Ti3Mo3B4 in Amm2 was studied in DFT-r2SCAN, where its states at the Fermi level per eV per atom of its element (Ti 3d) equals 0.52, its states at the Fermi level per eV per atom of its element (Mo 4d) equals 0.40 and its states at the Fermi level per eV per atom of its element (B 2p) equals 0.092.